{"formula": "monoclinic WMo2ReSe8", "sg": "Pm, No. 6", "case": "2D sheet, 1-layer", "xc": "HSE06+D3(BJ)", "remark": "doubtful: it includes the strain energy of another functional's geometry", "enthalpy of formation [eV per atom]": -0.38}
{"formula": "tetragonal BaSrW2O8", "sg": "I-4m2, No. 119", "xc": "DFT-HSE06", "enthalpy of formation [eV per atom]": -2.65}
{"formula": "orthorhombic Bi2SeSCl2", "sg": "Pmc21, No. 26", "xc": "r2SCAN+D3(BJ)", "enthalpy of formation [eV per atom]": -0.81}
{"formula": "Sc3CuAl2", "sg": "P4/mmm", "xc": "SevenNet-0 (machine-learned potential)", "enthalpy of formation [eV per atom]": -0.43}
{"formula": "Ni2H", "sg": "P-3m1", "xc": "PET-OMat-S (machine-learned potential)", "enthalpy of formation [eV per atom]": -0.01, "experimental value": "NiH0.5 (alloy): formation enthalpy = -2.2 kJ/mol (298 K, calorimetry)"}
{"formula": "orthorhombic Sc3NiCu2", "sg": "Cmmm, No. 65", "xc": "DFT (LDA)", "remark": "doubtful: it includes the strain energy of another functional's geometry", "enthalpy of formation [eV per atom]": -0.34}
{"formula": "Ag6GeSO8", "sg": "I41/amd", "xc": "DFT-r2SCAN", "enthalpy of formation [eV per atom]": -0.89}
{"formula": "tetragonal CaZn2GaAl", "sg": "I-4m2, No. 119", "xc": "DFT-HSE06", "remark": "doubtful: it includes the strain energy of another functional's geometry", "enthalpy of formation [eV per atom]": -0.30}
{"formula": "tetragonal yttrium orthoniobate", "sg": "I41/a, No. 88", "xc": "LAK", "remark": "doubtful: it includes the strain energy of another functional's geometry", "enthalpy of formation [eV per atom]": -3.59}
{"formula": "Zr2PdZn2", "sg": "P4/mbm", "xc": "MACE-MPA-0 (machine-learned potential)", "remark": "doubtful: it relaxed to a cell whose proportions differ from the given one's by over 8%", "enthalpy of formation [eV per atom]": -0.36}
{"formula": "monoclinic Ru5Pt3", "sg": "C2/m, No. 12", "xc": "DFT-PBEsol", "enthalpy of formation [eV per atom]": 0.05}
{"formula": "theta-Al2Cu", "sg": "I4/mcm", "xc": "DFT-r2SCAN", "enthalpy of formation [eV per atom]": -0.16, "experimental value": "formation enthalpy = -40.2 kJ/mol, or -0.139 eV/atom (θ)"}